Calculations on a freestanding 1.9-nm-thick (110)-oriented thin film of ruthenium aluminide (RuAl) in Pm$\bar{3}$m (9 atomic layers, with 7.9 F atoms/nm² adsorbed in an ordered layer on the top face) with PBEsol on rescaled r2SCAN geometries yield a DOS at E$_{F}$ per conductor atom of 0.863 states/(eV atom).